Within r²SCAN, orthorhombic NdCrB₄ (Pbam) is found to have a K_0 of 192 GPa.